Computed values

The etch step *Cu + *OH + HCl(g) → *Cu-Cl + H2O(g) (HCl turning OH into H2O; once the site has reacted with 1 HCl) on clean Cu2O(111) surface (periodic slab with a lateral area of 1.24 nm²) was studied in r²SCAN+rVV10 (remark: other bonds change too; the saddle covers only a later part of the step; the surface is metastable, as it has a lower form), where its Cu-Cl distance at the transition state (a bond that the reaction forms) equals 3.54 Å, its O-H distance at the transition state (a bond that the reaction forms) equals 1.55 Å, its scissile Cl–H bond length in the transition structure equals 1.39 Å, its O-Cu distance at the transition state (a bond that the reaction breaks, shortest of 3) equals 1.89 Å and its O-Cu distance at the transition state (a bond that the reaction breaks, longest of 3) equals 2.36 Å.